Calculated properties

Formula	Symmetry	Functional	Theoretical smallest direct gap [eV]
Ga4N3P	Pmm2	r2SCAN meta-GGA	0.807